Calculated properties

Formula  Case  Theory  Remark  Result
polar o-phase (Pca21) HfO2 (011) film with 8 layers of metal ions and vacuum on both sides  polar axis c, 1×2 cell, with 1 × (OH⁻ added on the positive face and H⁺ added on the negative face) per 74 Å² cell  LDA on r2SCAN+rVV10 geometries  not checked against measurements  energy of the parent bulk crystal relative to the bulk monoclinic (P21/c) phase 48.6 meV per cation
initially bare amorphous InGaZnO4, after replacing 0.9 O per nm² by 2 F each  1.16 nm² cell  r2SCAN+rVV10  one patch of a glass that a learned potential made  mean QTAIM (Bader) atomic charge in the starting surface, surface Zn subsequently bonded to 1 added F 1.28 e; post-modification mean Bader charge of surface Zn bound to 1 added F 1.33 e; starting mean length of the surviving Zn–O back bonds at surface Zn to which 1 added F will be bonded 1.905 Å; final mean length of surviving Zn–O back bonds at surface Zn coordinated by 1 added F 1.944 Å
low-cristobalite SiO2 (101) facet terminated by single silanols at 4.9/nm²  surface O atom (bonded to H and Si, and to Ru of the adsorbate; 0.3 Å below the adsorbate-free surface's top heavy atom) beside the adsorbed product of the step Ru(chd)(CO)3 → Ru(chd)(CO)2* + CO (chd = 1,3-cyclohexadiene), coverage 0.61 per nm²  r2SCAN on r2SCAN+rVV10 geometries  the product may have lower forms  ground-state QTAIM charge of O -1.45 e; Bader charge of O with the core hole (hole charge included) -0.91 e
adsorbate-free Ru(0001)  O atom (in MoO2; bonded to Mo, and to Ru of the surface) of the adsorbed product of the step MoO2Cl* → MoO2* + Cl* (earlier: MoO2Cl2 dissociates at its bond to Cl), coverage 0.99 per nm²  RPBE ΔSCF on r2SCAN+rVV10 geometries  its lab check passed, but had no case like this; the product may have lower forms  binding energy of the O 1s photoemission line (zero at the Fermi level, calibrated using one measured line) 529.51 eV